DFT results

When Ti4CN (P2/m) is calculated with DFT (r2SCAN), the worst-axis resistivity scaling figure of merit ρ0 × λ is 15.4 ×10⁻¹⁶ Ω m² and the transport spin polarization is 19 %. We ran DFT (r2SCAN) on ZnCuTi6 (P4/mmm) and found that its worst-axis resistivity scaling figure of merit ρ0 × λ is 20.0 ×10⁻¹⁶ Ω m².